Simulation summary

r2SCAN meta-GGA predicts that KBa4B3N6 [Im-3m] has a density of 4.49 g/cm3, a signed distance to the hull of all other phases (positive above) of -20 meV atom⁻¹ and a cohesive energy Ec of 5.17 eV per atom.
r²SCAN+rVV10 gives AgCo(SO4)2 [C2/m] (no spin) a density of 4.37 g/cm3 and a cohesive energy Ec of 4.36 eV per atom.
r2SCAN meta-GGA predicts that YSc3O6 [Ia-3] has a density of 4.21 g/cm3, a signed distance to the hull of all other phases (positive above) of 33 meV atom⁻¹ and a cohesive energy Ec of 7.15 eV per atom.
r2SCAN meta-GGA predicts that ScIn7 [Fm-3m] has a density of 7.15 g/cm3, a cohesive energy Ec of 2.75 eV per atom and a Fermi-level density of states of 0.47 per eV per atom.
r2SCAN meta-GGA gives Zr2CN [R-3m] a density of 6.88 g/cm3, a signed distance to the hull of all other phases (positive above) of 7 meV atom⁻¹, a cohesive energy Ec of 7.46 eV per atom and a Fermi-level density of states of 0.25 per eV per atom.
r2SCAN meta-GGA gives marcasite-type ruthenium diphosphide a density of 6.19 g/cm3, a signed distance to the hull of all other phases (positive above) of -76 meV atom⁻¹ and a cohesive energy Ec of 5.05 eV per atom. When RuP2 (Pnnm) is measured, the density is 6.256 g/cm³ (loellingite, 298 K).
r2SCAN meta-GGA gives Ta2WOs [Fm-3m] a density of 18.73 g/cm3, a signed distance to the hull of all other phases (positive above) of -39 meV atom⁻¹, a cohesive energy Ec of 8.35 eV per atom and a Fermi-level density of states of 0.23 per eV per atom.
r²SCAN+rVV10 gives La3SnSi [Cmcm] a density of 6.39 g/cm3, a signed distance to the hull of all other phases (positive above) of 70 meV atom⁻¹, a cohesive energy Ec of 4.94 eV per atom and a Fermi-level density of states of 0.43 per eV per atom.